Calculated properties

triclinic Hg$_2$O [P-1]; r2SCAN+rVV10; formation energy per atom: -0.3 eV atom⁻¹
tetragonal Th$_3$SiAs$_2$ [P4/nmm]; r2SCAN meta-GGA; minimum directional plasma frequency: 3.02 eV; max. eigenvalue of the ω$_p$ tensor: 4.07 eV; root-mean-square Fermi speed ⟨v_F²⟩^(1/2): 5.69 10⁵ m/s; bulk resistivity times mean free path, ρ$_{0λ}$: 20.8 10⁻¹⁶ Ω m²; product of bulk resistivity and mean free path along the most favourable axis: 17.6 10⁻¹⁶ Ω m²; resistivity scaling figure of merit ρ$_0$ × λ (worst axis): 32.7 10⁻¹⁶ Ω m²
RbAuS2 [P4/mbm]; r2SCAN meta-GGA; density ρ: 5.36 g/cm^3; decomposition energy (negative if stable): -19 meV per atom; cohesive energy: 3.23 eV atom⁻¹
hexagonal LuZnPS [P6$_3$mc], start: r²SCAN; GW (G0W0@r2SCAN); calculated band gap: 2.0 eV